## rutile titania, Ga dopant on a Ti site, net spin 1 μB at charge 0 and 0 μB at charge -1
DD-r2SCAN + one-dimensional multiphonon theory with HSE06 coupling results
remark: depends on the cell's size; the host also self-traps holes; from an extrapolated curve; other routes probably dominate; such values missed their lab check badly, and real capture can be far faster
direct multiphonon capture cross-section at 300 K (hole capture at charge -1): 8e-16 cm²